DFT results

GGA-PBEsol run on monoclinic CrMoSb₄ (P2/m) finished: density of states within about 0.4 eV of the Fermi level = 0.804 states/eV per atom, largest spin moment on one atom = 2.564 μB
GGA-PBE run on PtNiSi2 (Pmc21), +2.4% biaxial strain in the (010) plane (remark: doubtful: the average over energy may be far from the value at the Fermi level itself, and can even change the other way) finished: density of states within about 0.4 eV of the Fermi level = 0.280 states/eV per atom
GGA-PBE run on TaMo5N6 (C2/m), +1% biaxial strain in the (001) plane finished: density of states within about 0.4 eV of the Fermi level = 0.413 states/eV per atom
r²SCAN run on trigonal BiCsO₈Re₂ (P3̄m1), -1.5% biaxial strain parallel to (0001) finished: density of states within about 0.4 eV of the Fermi level = 0.453 states/eV per atom, energy relative to the unstrained cell = 1.207 meV/atom, mean in-plane stress, positive in tension = -0.734 GPa
GGA-PBEsol run on orthorhombic HgSTe₄ (Pmmn) (remark: doubtful) finished: density of states within about 0.4 eV of the Fermi level = 0.637 states/eV per atom
GGA-PBEsol run on orthorhombic Au₃Ba₂LaO₇ (Pmmm), lattice parameters set to Ba₂LaCu₃O₇ values finished: density of states within about 0.4 eV of the Fermi level = 0.100 states/eV per atom
GGA-PBE run on tetragonal BiNi₂Y₅ (I4/mcm) (remark: doubtful: the average over energy may be far from the value at the Fermi level itself, and can even change the other way) finished: density of states within about 0.4 eV of the Fermi level = 1.028 states/eV per atom
GGA-PBE run on cubic OsS₂ (osmium disulfide) (Pa3̄), lattice parameters set to OsSe₂ values (remark: doubtful) finished: density of states within about 0.4 eV of the Fermi level = 0.117 states/eV per atom
GGA-PBE run on rhombohedral NbW₃ (R3̄m) finished: density of states within about 0.4 eV of the Fermi level = 1.065 states/eV per atom
PBE+D3(BJ) run on trigonal NbS₄Se₄W₃ (P3m1) finished: density of states within about 0.4 eV of the Fermi level = 0.200 states/eV per atom
GGA-PBE run on orthorhombic NbO₈V₃ (Cmmm), +3.38% shear deformation between [001] and [010] finished: density of states within about 0.4 eV of the Fermi level = 0.432 states/eV per atom, spin polarisation near the Fermi level = 88.16 %, largest spin moment on one atom = 1.284 μB
LDA run on monoclinic S₄Se₄Sn₂WZr (C2/m) (remark: doubtful: the average over energy may be far from the value at the Fermi level itself, and can even change the other way) finished: density of states within about 0.4 eV of the Fermi level = 0.428 states/eV per atom
GGA-PBE run on tetragonal MnNi₉PtRu (P4mm) finished: density of states within about 0.4 eV of the Fermi level = 1.335 states/eV per atom, spin polarisation near the Fermi level = -22.63 %, largest spin moment on one atom = 3.153 μB
rSCAN run on TiTaWVC2 (Pm) finished: density of states within about 0.4 eV of the Fermi level = 0.409 states/eV per atom
GGA-PBEsol run on monoclinic CoGe₇Ni₇Si (Cm), +0.75% biaxial strain parallel to (100) (remark: doubtful: the average over energy may be far from the value at the Fermi level itself, and can even change the other way) finished: density of states within about 0.4 eV of the Fermi level = 0.326 states/eV per atom
r2SCAN+D3(BJ) run on orthorhombic NbS₈W₃ (Imm2), -3% biaxial strain parallel to (010) finished: density of states within about 0.4 eV of the Fermi level = 0.262 states/eV per atom, energy relative to the unstrained cell = 32.52 meV/atom, mean in-plane stress, positive in tension = -9.871 GPa